Relaxed structures from a DFT study of these cases:
- perovskite BaTiO3 with 2 Na for Ba and 2 Nb for Ti in 8 formula units; one quasi-random cell, stress-free
- perovskite NaNbO3; stress-free

They can include metastable forms, forms that only their symmetry keeps from distorting, and reference structures, such as a clean host or a free molecule. Many lattices were held, and may come from another functional. Learned potentials proposed many of the starting structures, and made any amorphous part.

A crystal, started in the perovskite structure (6 Ba, 2 Na, 2 Nb, 24 O and 6 Ti atoms), loosely relaxed in PBEsol with the lattice free:
40
Lattice="8.0349 0.0165 0.0067 0.0166 7.9451 0.0155 0.0068 0.0155 7.9294" pbc="T T T"
O 2.067 2.038 0.019
O 6.084 2.046 0.022
Ba 4 4.01 0.049
O 2.067 5.976 0.03
O 6.084 5.984 0.033
Ba 8.017 4.018 0.052
Na 3.852 7.754 0.064
Na 7.869 7.762 0.068
Ti 1.914 1.887 1.942
Ti 5.932 1.896 1.945
Ti 1.937 5.954 1.882
Ti 5.955 5.963 1.886
O 2.056 0.049 2.011
O 6.073 0.058 2.014
O 0.092 2.01 2.005
O 4.109 2.018 2.008
O 2.052 4.044 2.003
O 6.07 4.053 2.007
O 0.081 6.002 1.987
O 4.098 6.01 1.99
Ba 4.004 4.021 3.915
Ba 8.022 4.029 3.918
Ba 4.013 7.897 3.924
Ba 8.03 7.905 3.928
O 2.058 2.008 3.998
O 6.076 2.017 4.002
O 2.056 6.004 4.038
O 6.073 6.012 4.041
Ti 1.915 5.956 5.939
Ti 5.932 5.964 5.942
O 2.069 0.031 5.971
O 6.087 0.039 5.975
Nb 1.986 1.933 5.987
Nb 6.003 1.941 5.991
O 0.043 2.01 5.96
O 4.061 2.019 5.964
O 2.058 3.997 5.979
O 6.076 4.005 5.983
O 0.097 5.982 5.987
O 4.114 5.99 5.99

A crystal, started in the perovskite structure (6 Ba, 2 Na, 2 Nb, 24 O and 6 Ti atoms), loosely relaxed in PBEsol with the lattice free:
40
Lattice="8.0443 0.0037 -0.0164 0.0037 7.9177 0.0079 -0.0164 0.0079 7.9453" pbc="T T T"
Ba 4.014 4.024 0.047
Ba 8.035 4.039 0.037
Na 3.855 7.839 0.171
Na 7.862 7.837 0.16
O 6.093 0.057 1.95
Ti 5.939 1.908 1.949
O 2.057 3.937 1.939
O 6.08 4.025 1.933
O 0.086 5.988 1.94
O 4.103 5.985 1.931
O 2.071 0.02 1.959
O 0.091 1.997 1.966
Ti 1.909 2.014 1.985
O 4.124 1.997 1.96
Ti 5.953 5.95 1.997
Ti 1.935 6.064 1.988
O 2.055 1.99 3.948
O 6.083 2.016 3.944
Ba 4.002 4.025 3.922
Ba 8.03 4.04 3.915
O 2.055 5.957 3.897
O 6.075 5.987 3.895
Ba 4.006 7.894 3.924
Ba 8.029 7.903 3.919
O 2.072 0.02 5.893
O 6.093 0.036 5.891
O 0.041 2.009 5.937
O 4.062 2.011 5.925
O 2.06 3.968 5.935
O 6.082 3.986 5.927
O 0.095 5.958 5.935
O 4.112 5.96 5.928
Nb 1.982 1.964 6.012
Nb 6.005 1.974 5.985
Ti 1.916 5.998 6.055
Ti 5.933 6.004 6.054
O 2.07 1.995 7.915
O 6.088 2.034 7.907
O 2.06 5.949 7.894
O 6.081 5.981 7.883

A crystal, started in the perovskite structure (Ba3NaNbTi3O12), relaxed in PBEsol with the lattice free:
{"group": "Cm", "cell": {"a": 11.193, "b": 11.231, "c": 4.027, "beta": 90.07}, "sites": [["Ba", "2a", 0.493, 0, 0.0052], ["Ba", "4b", 0.2486, 0.2437, 0.0046], ["Na", "2a", 0.0087, 0, 0.0537], ["Nb", "2a", 0.2561, 0.5, 0.5086], ["O", "2a", 0.2492, 0, 0.9797], ["O", "2a", 0.2506, 0.5, 0.9888], ["O", "4b", 0.0012, 0.2491, 0.9761], ["O", "4b", 0.127, 0.1253, 0.4854], ["O", "4b", 0.1272, 0.3748, 0.4876], ["O", "4b", 0.3754, 0.375, 0.4825], ["O", "4b", 0.3781, 0.1281, 0.4893], ["Ti", "2a", 0.235, 0, 0.519], ["Ti", "4b", 0.4971, 0.2496, 0.5258]]}

A crystal, started in the perovskite structure (Ba3NaNbTi3O12), relaxed in r2SCAN+rVV10 with the lattice free:
{"group": "Cm", "cell": {"a": 11.213, "b": 11.257, "c": 4.041, "beta": 90.07}, "sites": [["Ba", "2a", 0.4932, 0, 0.0048], ["Ba", "4b", 0.2488, 0.2439, 0.0041], ["Na", "2a", 0.0089, 0, 0.0605], ["Nb", "2a", 0.257, 0.5, 0.5107], ["O", "2a", 0.2479, 0, 0.978], ["O", "2a", 0.2514, 0.5, 0.9875], ["O", "4b", 0.0011, 0.2482, 0.9742], ["O", "4b", 0.1262, 0.1247, 0.4841], ["O", "4b", 0.1274, 0.3747, 0.4881], ["O", "4b", 0.3758, 0.3756, 0.4815], ["O", "4b", 0.3781, 0.1286, 0.4897], ["Ti", "2a", 0.234, 0, 0.52], ["Ti", "4b", 0.4973, 0.25, 0.5264]]}

A crystal, started in the perovskite structure (Ba3NaNbTi3O12), relaxed in LDA with the lattice free:
{"group": "Cm", "cell": {"a": 11.093, "b": 11.139, "c": 3.979, "beta": 90.02}, "sites": [["Ba", "2a", 0.007, 0.5, 0.0035], ["Ba", "4b", 0.2511, 0.2564, 0.0027], ["Na", "2a", 0.4882, 0.5, 0.0598], ["Nb", "2a", 0.2438, 0, 0.5036], ["O", "2a", 0.2502, 0, 0.9901], ["O", "2a", 0.2517, 0.5, 0.9833], ["O", "4b", 0.1232, 0.3728, 0.4904], ["O", "4b", 0.1246, 0.1256, 0.4817], ["O", "4b", 0.3735, 0.1253, 0.488], ["O", "4b", 0.3738, 0.3744, 0.4855], ["O", "4b", 0.4991, 0.2505, 0.9795], ["Ti", "2a", 0.263, 0.5, 0.5161], ["Ti", "4b", 0.0019, 0.2496, 0.5226]]}
